DFT results

* Hf-Fe-Rh-Al compound HfFeRhAl (F-43m), (110) surface plane, thickness t = 10.8 Å: MGGAC calculated band gap E_g 0.0 eV
* Ca3 Ge2 O8 Sr1 (Amm2): vdW-DF3-opt2 (remark: doubtful: it includes the strain energy of another functional's geometry) mixing energy relative to Ca2GeO4 and Sr2GeO4 in the I4/mmm structure 9.348 meV atom⁻¹
* TiTaW2 (F-43m), (110) surface, 9.0 Å film: HSE12s+SOC calculated band gap E_g 0.0 eV
* Ca-Cu-Sn compound CaCuSn (P-62m), (10-10) surface plane, thickness t = 6.4 Å: optB88-vdW vacuum work function 2.3 eV
* Al1 Ga2 P1 Sb2 (I-4m2), neutral V_Al defect, 30-atom supercell, referenced to the pure elements: vdW-DF2 (remark: doubtful: it includes the strain energy of another functional's geometry) defect formation enthalpy ΔH_f 1.1 eV
* Ge1 Si1 (R3), B_Si defect (site 3 of 4), 1 of 24 replaced: r2SCAN calculated maximum bandgap in the neighbourhood of the Fermi energy 0.552 eV, calculated HOMO-LUMO gap 0.000 eV; vs observed: Si0.5Ge0.5 (alloy, amorphous): optical gap = 1.43 eV (film, hydrogenated a-Si,Ge:H, about 50 at.% Ge, magnetron sputtered, Tauc plot)
* CdSiP2 (I-42d): PBEsol calculated band gap E_g 1.2 eV; vs observed: band gap = 2.1 eV (chalcopyrite, 300 K)
* Au9CuIn2 (P4/mmm), Pt substituting for Au (site 3 of 4), 1 in 18: r2SCAN unit-cell edge length a 4.094 angstrom, c 12.53 angstrom, mean distance between the dopant and its 12 nearest neighbours 2.932 angstrom, lattice volume change on a per-atom basis -0.781 %
* SrRhF6 (strontium rhodium fluoride) (R-3m), neutral F_i defect, 24 atoms/cell: HSE06 average DOS within approximately ±0.4 eV of the Fermi level 0.000 states/eV per atom, total magnetization of the cell 2 Bohr magnetons, max. atomic spin moment m_s 0.669 Bohr magnetons
* Nb1 Pt2 S3 Te3 (Cm): rev-vdW-DF2 average DOS within approximately ±0.4 eV of the Fermi level 0.542 states/eV per atom
* BeZnGe2As4 (I-4), (100) surface, 8.3 Å film: HSE06 surface energy 1.0 J/m^2
* S5 Se3 Ta1 W3 (Cm), neutral Se_W defect (site 2 of 3), 24 atoms/cell: r²SCAN+SOC average DOS within approximately ±0.4 eV of the Fermi level 0.166 states/eV per atom
* LaNiO3 (lanthanum nickel oxide) (C2/c), (010) surface plane, thickness t = 8.2 Å: PBEsol vacuum work function 5.5 eV
* As3 Ga2 In2 P1 (P-4m2), Cd_Ga defect, 1 of 8 replaced: r2SCAN substitutional energy 1.1 eV
* MgSc3N (magnesium scandium nitride) (P1), neutral V_Sc defect (site 2 of 6), 30 atoms/cell: WC average DOS within approximately ±0.4 eV of the Fermi level 1.034 states/eV per atom
* Ba2 O4 Si1(010) (P21/m), thickness t = 11.4 Å: HSE06 surface energy 0.6 J/m^2